[DFT (r2SCAN)] low-density amorphous InGaZnO4 (5.24 g/cm³), Ga atom (bonded to 4 O; 2.73 Å from the defect) at interstitial H (charge -1; as H on metal; nearest metals Ga at 1.6 Å, In at 2.7 Å, Ga at 2.7 Å, Ga at 2.9 Å and Zn at 2.9 Å) (remark: such values missed their lab check; a learned potential made the glass; usually not the lowest form at this charge): quadrupole interaction constant C_Q of the ⁷¹Ga nucleus = 21.3 MHz, quadrupole asymmetry parameter η = 0.47